{"compound": "a 6-layer stack of BN in Ab Ca Bc Ca Ab Bc stacking", "system": "sites lettered from the bottom, anions in capitals", "method": "HSE06-D3(BJ) on r²SCAN+rVV10 geometries", "remark": "not checked against measurements", "dipole potential step (upper vacuum relative to lower vacuum) [mV]": 118.8, "vertical 2D polarization (up is positive) [pC/m]": 1.052}
{"compound": "bilayer of GaSe-type GaInS2 (S-Ga-In-S from the bottom) on HfSe2 midway between AbC AccA and AbC BaaB stacking", "system": "stacking order: bottom → top, anions: uppercase, in-plane lattices: strained to match", "method": "optB86b-vdW", "remark": "not checked against measurements", "dipole potential step (upper vacuum relative to lower vacuum) [mV]": -340.6}
{"compound": "AbC BcA-stacked parallel MgCl₂-on-PtS₂ heterobilayer", "system": "stacking order: bottom → top, anions: uppercase, in-plane lattices: strained to match", "method": "HSE06-D3(BJ) on r²SCAN+rVV10 geometries", "remark": "not checked against measurements", "dipole potential step (upper vacuum relative to lower vacuum) [mV]": 98.6}
{"compound": "bilayer of BiTeI (Te-Bi-I from the bottom) midway between AbC AbC and AbC BcA stacking", "system": "bottom-up stacking notation, uppercase anions", "method": "optB86b-vdW", "remark": "not checked against measurements", "dipole potential step (upper vacuum relative to lower vacuum) [mV]": -769.5}
{"compound": "bilayer of PtSSe (Se-Pt-S from the bottom) on GaS midway between AbbA BaC and AbbA CbA stacking", "system": "stacking order: bottom → top, anions: uppercase, in-plane lattices: strained to match", "method": "optB86b-vdW", "remark": "not checked against measurements", "dipole potential step (upper vacuum relative to lower vacuum) [mV]": -809.2}
{"compound": "bilayer of GaSe-type Ga2SSe (S-Ga-Ga-Se from the bottom) on GaS in AbbA BaaB stacking", "system": "stacking order: bottom → top, anions: uppercase, in-plane lattices: strained to match", "method": "optB86b-vdW", "remark": "not checked against measurements", "dipole potential step (upper vacuum relative to lower vacuum) [mV]": 251.3, "interlayer shear mode frequency in the rigid-layer approximation [cm-1]": 14.9, "interlayer breathing mode of rigid layers [cm-1]": 29.8}
{"compound": "bilayer of GaSe-type Ga2SeTe (Te-Ga-Ga-Se from the bottom) on ZrSe2 in AbC AccA stacking", "system": "stacking order: bottom → top, anions: uppercase, in-plane lattices: strained to match", "method": "rev-vdW-DF2", "remark": "not checked against measurements; rough, as the gap is nearly or fully closed", "dipole potential step (upper vacuum relative to lower vacuum) [mV]": 0.4, "interlayer shear mode frequency in the rigid-layer approximation [cm-1]": 15.3, "interlayer breathing mode of rigid layers [cm-1]": 29.1}
{"compound": "bilayer of MoSiGeN4 (N-Si-N-Mo-N-Ge-N from the bottom) on WSi2N4 in AbBcBbA CaAbAaC stacking", "system": "stacking order: bottom → top, anions: uppercase, in-plane lattices: strained to match", "method": "HSE06-D3(BJ) on r²SCAN+rVV10 geometries", "remark": "not checked against measurements", "dipole potential step (upper vacuum relative to lower vacuum) [mV]": -725.3}
{"compound": "an antiparallel bilayer of GaSe-type AlSe on ZrS2 in AbC CbbC stacking", "system": "sites lettered from the bottom, anions in capitals, strained to a common lattice", "method": "HSE06-D3(BJ) on r²SCAN+rVV10 geometries", "remark": "not checked against measurements", "dipole potential step (upper vacuum relative to lower vacuum) [mV]": 98.7}
{"compound": "parallel bilayer of GaSe-type AlSe in AbbA BccB stacking", "system": "bottom-up stacking notation, uppercase anions", "method": "rev-vdW-DF2", "remark": "not checked against measurements", "dipole potential step (upper vacuum relative to lower vacuum) [mV]": -1.6, "interlayer shear mode frequency in the rigid-layer approximation [cm-1]": 15.0, "interlayer breathing mode of rigid layers [cm-1]": 29.9, "electrostatic potential offset Δφ of the upper layer relative to the lower (averaged over atomic positions) [mV]": -2.9}
{"compound": "antiparallel bilayer GeI₂ with AbC AcB stacking", "system": "bottom-up stacking notation, uppercase anions", "method": "r²SCAN+rVV10", "remark": "not checked against measurements", "dipole potential step (upper vacuum relative to lower vacuum) [mV]": 4.8, "electrostatic potential offset Δφ of the upper layer relative to the lower (averaged over atomic positions) [mV]": 5.4, "transferred electron density Δn (bottom layer → top layer) [×10¹² cm⁻²]": -0.20}
{"compound": "bilayer of α-In2Se3-type Al2Te3 (fourfold side down) midway between AbBcA BcCaB and AbBcA CaAbC stacking", "system": "bottom-up stacking notation, uppercase anions", "method": "HSE06-D3(BJ) on r²SCAN+rVV10 geometries", "remark": "not checked against measurements; rough, as the gap is nearly or fully closed", "dipole potential step (upper vacuum relative to lower vacuum) [mV]": -2829.6}
{"compound": "AbA–BcB stacking of bilayer WSSe with its Se-W-S sheets in Se-to-Se contact", "system": "P = 1 GPa along the layer normal, ABC notation starting at the bottom, uppercase for anion sites", "method": "rev-vdW-DF2", "remark": "not checked against measurements", "dipole potential step (upper vacuum relative to lower vacuum) [mV]": -51.4, "interlayer shear mode frequency in the rigid-layer approximation [cm-1]": 18.1, "interlayer breathing mode of rigid layers [cm-1]": 32.0, "valence band splitting at the K point (top two bands) [meV]": 67, "electrostatic potential offset Δφ of the upper layer relative to the lower (averaged over atomic positions) [mV]": -48.7}
{"compound": "3R-like MoSi₂N₄ homobilayer with the stacking sequence AbBcBbA BcCaCcB", "system": "P = 8 GPa along the layer normal, ABC notation starting at the bottom, uppercase for anion sites", "method": "HSE06-D3(BJ) on r²SCAN+rVV10 geometries", "remark": "not checked against measurements", "dipole potential step (upper vacuum relative to lower vacuum) [mV]": 329.8}
{"compound": "a parallel bilayer of CdCl2 on GaSe in AbbA AbC stacking", "system": "sites lettered from the bottom, anions in capitals, strained to a common lattice", "method": "HSE06-D3(BJ) on r²SCAN+rVV10 geometries", "remark": "not checked against measurements", "dipole potential step (upper vacuum relative to lower vacuum) [mV]": 26.0}